Computed values

Within HSE06, the Be_B-Be_B complex in c-BN (charge -1, spin 1/2, about C2v symmetry, nucleus: B with 4 N at 1.49 to 1.58 Å, 1.49 Å from the atom with the most spin, mean of 2 alike) (remark: in a test radical the isotropic part was over 25% off the all-electron value) is found to have a smallest-magnitude principal value of the ¹¹B hyperfine tensor of -12.9 MHz, a middle ¹¹B hyperfine tensor eigenvalue (ordered by magnitude) of -17.4 MHz, a boron-11 HFC principal value (largest in magnitude) of -18.8 MHz and a core-polarization contribution to the ¹¹B isotropic hyperfine coupling constant of 1.77 MHz.